DFT results

Ti6Cu4In5Pb (space group Amm2); PET-OMat-S (machine-learned potential) (remark: doubtful: the cell and its end members may not have kept one structure); ΔE_mix vs. P-62m Ti3Cu2In3 and P-62m Ti3Cu2Pb3: 1.238 meV atom⁻¹
La2IrPd (space group Fm-3m), (110) surface, 5.0 Å film; SOGGA (remark: doubtful: it includes the strain energy of another functional's geometry); γ_surf: 0.81 J/m^2